First-principles data

decomposition of CH2C(O)CHC(CH2)O* to CH2CCHC(CH2)O* and O* on the Sc/Si-terminated (010) surface of ScSi indexed with c < a < b by harmonic transition-state theory on r2SCAN+rVV10//rev-vdW-DF2 (remark: the same calculation in rev-vdW-DF2 missed its lab check on barriers; the program warned about an electronic state) -> lg(k_rev/s⁻¹) at 300 °C, site-normalised, unit coverages -2.5
gaseous SiHEt3, name: triethylsilane by B2GP-PLYP-D3(BJ)//ωB97X-D3(BJ) (remark: not checked against measurements) -> vertical IP 9.83 eV, adiabatic ionisation potential (AIP) 8.90 eV
gaseous RuCpCl, name: chloro(cyclopentadienyl)ruthenium by ωB97M-V without VV10//ωB97X-D3(BJ) (remark: not checked against measurements) -> isotropic static electronic polarizability 14.5 Å^3
NH adlayer on the Si/Ti-terminated Ti5Si3(0001) surface, 1.44 nm² cell by rev-vdW-DF2 (remark: not checked against measurements) -> mean reaction energy per adsorbate for forming the adlayer from NH3(g) and H2(g), at 2.1 nm⁻² -1.91 eV, mean reaction energy per adsorbate for forming the adlayer from NH3(g) and H2(g), at 4.2 nm⁻² -1.32 eV, mean reaction energy per adsorbate for forming the adlayer from NH3(g) and H2(g), at 6.3 nm⁻² -1.05 eV, mean reaction energy per adsorbate for forming the adlayer from NH3(g) and H2(g), at 8.3 nm⁻² -0.93 eV, mean reaction energy per adsorbate for forming the adlayer from NH3(g) and H2(g), at 10.4 nm⁻² -0.77 eV
[Ni(H2O)6]²⁺ dissolved in water, octahedral, triplet by ωB97M-V/SMD//B3LYP-D4 with no outer waters -> HOMO level -11.330 eV, E_LUMO (possibly a diffuse state) 0.349 eV, solvation free energy (continuum model) -916.6 kJ mol⁻¹, μ (center-of-mass origin) 3.65 D
two-atom system of uncharged Ti and Kr in free space, lowest electronic state found, head-on collision, by centre-of-mass energy by scalar-relativistic LDA (remark: not checked against measurements) -> classical turning point at 1 eV 2.129 Å, classical turning point at 3 eV 1.910 Å, classical turning point at 10 eV 1.634 Å, classical turning point at 30 eV 1.360 Å, classical turning point at 100 eV 1.057 Å, classical turning point at 300 eV 0.804 Å
F⁻ production by DEA to gas-phase HfF2Cl with HfFCl as the neutral fragment by CCSD(T)//ωB97X-D3(BJ) (remark: not checked against measurements; spin-contaminated) -> thermodynamic threshold (T = 0 K) 3.39 eV
amorphous InGaZnO4 (a-InGaZnO4), In atom (bonded to 5 O; 3.93 Å from the defect) at interstitial H (charge -1; as a hydroxyl; nearest metals Ga at 2.4 Å, Zn at 2.7 Å, In at 2.7 Å, Ga at 2.9 Å and Ga at 3.0 Å) by HSE06 on r2SCAN geometries (remark: such values missed their lab check, which had only other elements; a learned potential made the glass; metals trap two of the electrons, and in HSE06 such forms are almost never as stable as charge +1; includes a lasting rearrangement of the glass) -> ¹¹⁵In quadrupole coupling C_Q (eQV_zz/h) 113 MHz